Calculated properties

Crystal, Symmetry, Functional, Volume [Å³/atom]
Sr2PtCd3Al4, P-4m2, PBEsol, 22.3